Simulation summary

Q: What does HSE06 give for the N-H pair (Nᵢ–Hᵢ) in monoclinic hafnium oxide (charge -1, spin 1/2, about C1 symmetry, nucleus: Hf with 7 O at 2.05 to 2.36 Å and 1 N at 2.32 Å, 2.32 Å from the atom with the most spin) (remark: this charge is never the stable one; the isotropic part lacks core polarization)?
A: The principal ¹⁷⁷Hf hyperfine value (smallest in size) is 32.2 MHz, the principal ¹⁷⁷Hf hyperfine value (middle in size) is 32.3 MHz and the principal ¹⁷⁷Hf hyperfine value (largest in size) is 46.6 MHz.